Simulation summary

1. zirconium(III) nitride (P6₃/mmc), (10-10) surface, 13.8 Å film: rev-vdW-DF2 density of states within about 0.2 eV of the Fermi level 0.374 states/eV per atom
2. YCBr (C2/m): optB86b-vdW density of states within about 0.2 eV of the Fermi level 0.275 states/eV per atom
3. vulcanite (cupric telluride) (Pmmn), sheet, 2 layers: PBE+D3(BJ) density of states within about 0.2 eV of the Fermi level 0.317 states/eV per atom
4. aluminum vanadium selenide (AlVSe₄) (P2/m), sheet, 1 layer: PBE+D3(BJ) (remark: doubtful) density of states within about 0.2 eV of the Fermi level 0.378 states/eV per atom
5. Th2Cu, (101) film, about 9 Å thick, with Au for the outermost Cu: PBEsol density of states within about 0.2 eV of the Fermi level 1.305 states/eV per atom
6. AgCu₂AuSn₂ intermetallic (I4mm), (100) surface, 8.2 Å film: PBEsol density of states within about 0.2 eV of the Fermi level 0.373 states/eV per atom
7. L12 MgAg₃, (111) surface, 4.7 Å film: LDA (remark: doubtful) density of states within about 0.2 eV of the Fermi level 0.319 states/eV per atom
8. Al₂Cd intermetallic (I4/mmm): PW91 density of states within about 0.2 eV of the Fermi level 0.376 states/eV per atom, mean Fermi velocity 13.46 10⁵ m/s
9. iron nickel silicide (Fe₂NiSi) (F-43m), (110) surface, 7.9 Å film: PBE density of states within about 0.2 eV of the Fermi level 0.717 states/eV per atom, spin polarisation near the Fermi level -30.38 %, largest spin moment on one atom 2.962 μB
10. CaMnSi (P4/nmm), (100) surface, 5.9 Å film: RPBE density of states within about 0.2 eV of the Fermi level 0.668 states/eV per atom, spin polarisation near the Fermi level 0.34 %, largest spin moment on one atom 2.560 μB
11. FeNi₃ZnAl₃ intermetallic (P4mm), (110) surface, 8.3 Å film: PBE density of states within about 0.2 eV of the Fermi level 0.686 states/eV per atom, spin polarisation near the Fermi level -15.12 %, largest spin moment on one atom 2.083 μB
12. delta-Ni₂Al₃: PBE density of states within about 0.2 eV of the Fermi level 0.269 states/eV per atom
13. orthorhombic tungsten(IV) telluride, sheet, 1 layer: LDA density of states within about 0.2 eV of the Fermi level 0.163 states/eV per atom
14. Ga₂CO (P3m1), (11-20) surface, 9.9 Å film: PBEsol+D3(BJ) density of states within about 0.2 eV of the Fermi level 0.075 states/eV per atom
15. Mg₄PdZn intermetallic (C2/m), (100) surface, 10.1 Å film: PBE density of states within about 0.2 eV of the Fermi level 0.346 states/eV per atom
16. chromium selenide (Cr₃Se₄) (C2/m): LDA density of states within about 0.2 eV of the Fermi level 0.438 states/eV per atom, spin polarisation near the Fermi level 15.98 %, largest spin moment on one atom 3.074 μB; vs observed: ordered moment 3 μB (for Cr, 4.2 K, Cr II site)
17. zirconium titanium niobium nitride (ZrTiNbN₃) (Imm2), (010) surface, 8.8 Å film: PBE density of states within about 0.2 eV of the Fermi level 0.394 states/eV per atom
18. gold, (111) film, about 12 Å thick, with Pd for the outermost Au: PBEsol (remark: doubtful) density of states within about 0.2 eV of the Fermi level 0.575 states/eV per atom
19. titanium(IV) telluride (R3m), sheet, 4 layers: LDA (remark: doubtful) density of states within about 0.2 eV of the Fermi level 0.552 states/eV per atom
20. HfTiGe₂Si₂ (C2), (100) surface, 6.5 Å film: PBE (remark: doubtful) density of states within about 0.2 eV of the Fermi level 0.571 states/eV per atom
21. B20 PtAl (P2₁3): PBE (remark: doubtful) density of states within about 0.2 eV of the Fermi level 0.187 states/eV per atom
22. MnP (Pnma), (100) surface, 10.3 Å film: PBEsol density of states within about 0.2 eV of the Fermi level 0.802 states/eV per atom, spin polarisation near the Fermi level -13.76 %, largest spin moment on one atom 1.993 μB
23. TaMo₄ intermetallic (I4/m), (110) surface, 9.9 Å film: rev-vdW-DF2 density of states within about 0.2 eV of the Fermi level 0.672 states/eV per atom
24. Ti₂Mo₅ intermetallic (C2/m), (100) surface, 9.8 Å film: r²SCAN density of states within about 0.2 eV of the Fermi level 0.866 states/eV per atom
25. cobalt palladium silicide (CoPdSi₂) (P2₁), (001) surface, 14.0 Å film: PBE density of states within about 0.2 eV of the Fermi level 0.437 states/eV per atom
26. chromium vanadium phosphide (CrVP₂) (Imm2), (010) surface, 6.3 Å film: LDA (remark: doubtful) density of states within about 0.2 eV of the Fermi level 0.904 states/eV per atom
27. PtZnGa₂Al₂ intermetallic (R3m), (010) surface, 8.4 Å film: PBEsol density of states within about 0.2 eV of the Fermi level 0.469 states/eV per atom
28. iridium platinum oxide (IrPtO₄) (Cmmm), (010) surface, 6.5 Å film: PBE density of states within about 0.2 eV of the Fermi level 0.676 states/eV per atom
29. VPt3 (Pm-3m), (111) surface, 6.8 Å film: r²SCAN density of states within about 0.2 eV of the Fermi level 1.074 states/eV per atom, spin polarisation near the Fermi level 29.66 %, largest spin moment on one atom 1.859 μB
30. indium gallium sulfide (In₂GaS₄) (P3m1), sheet, 2 layers: PBEsol+D3(BJ) density of states within about 0.2 eV of the Fermi level 0.420 states/eV per atom
31. fcc elemental cadmium, (001) surface, 6.8 Å film: PBE+SOC (remark: doubtful) density of states within about 0.2 eV of the Fermi level 0.396 states/eV per atom
32. PtAs2, (001) film, about 11 Å thick, with P for the outermost As: LDA density of states within about 0.2 eV of the Fermi level 0.424 states/eV per atom